DFT results

According to WC, a neutral Al monovacancy (V_Al) (next to 1 As and 3 Bi) in GaAl3As3Bi (#160) (relative to the pure elements, supercell of 32 atoms) (remark: doubtful: it includes the strain energy of another functional's geometry) has a formation energy of 0.6 eV.
According to MACE-MPA-0 (machine-learned potential), a neutral vanadium monovacancy (v_V) in MoVS2Se2 (#187) (relative to the pure elements, supercell of 24 atoms) (remark: doubtful: it includes the strain energy of another functional's geometry) has a formation energy of 4.6 eV.
At the DFT-PBEsol level, a neutral Zr monovacancy (V_Zr) in HfZr2N3 (hafnium zirconium nitride) (#139) (relative to the pure elements, supercell of 30 atoms) shows a formation energy of 2.9 eV.
According to PET-OMat-S (machine-learned potential), a neutral Zr vacancy (site 1 of 3) in HfZr5N6 (P-6m2) (36-atom cell, from the pure elements) has a formation energy of 3.9 eV.